InGaZnO₄ (amorphous), O atom (neighbours Ga at 1.84 Å (which has 4 O), Ga at 1.84 Å (4 O), Zn at 2.03 Å (4 O); 3.77 Å from the defect) at an O vacancy (charge 0; the missing O was bonded to 1 In and 2 Ga; nearest metals Ga at 1.9 Å, In at 2.2 Å, Ga at 3.0 Å, In at 3.0 Å and Zn at 3.5 Å), 1 eV broadening, energy scale calibrated to ZnO's measured peak | r²SCAN with a full core hole (remark: such values missed their lab check; a learned potential made the glass; includes a lasting rearrangement of the glass) | O K-edge absorption onset at a cross section of 0.25 Mb: 532.75 eV | E_centroid (O K-edge XAS, 528–548 eV): 538.70 eV | 1st peak energy in O K-XANES (of 4 peaks): 535.4 eV | hν at the 2nd of 4 O K-edge absorption maxima: 537.2 eV | photon energy at the 3rd of 4 O K-edge absorption maxima: 540.8 eV | 4th peak energy in O K-XANES (of 4 peaks): 544.7 eV